compound & system & method & remark & C_Q(¹⁷O) [MHz] & EFG tensor asymmetry \\
\hline
low-density non-crystalline InGaZnO$_4$ (mass density 4.75 g/cm³) & O atom (bonded to 1 In, 1 Ga and 1 Zn; 2.85 Å from the defect) at interstitial H (charge -1; as H on metal; nearest metals Zn at 1.6 Å, In at 2.1 Å, Zn at 2.1 Å, Ga at 3.0 Å and In at 3.2 Å) & DFT (r2SCAN) & such values missed their lab check; a learned potential made the glass; usually not the lowest form at this charge & 5.19 & 0.11 \\